First-principles data

Within HISS, V_O+H near the a-Al2O3/ZnO(11-20) interface (0.5 Å deep in a-Al2O3, measured from interface 1) (remark: one site in one model; shallow levels aren't counted; the passivant doesn't stay bonded at the defect; its depth differs with its charge) is found to have an equilibrium charge state with EF = E_VBM of ZnO of 3 e and a q (EF at ZnO CBM) of 1 e.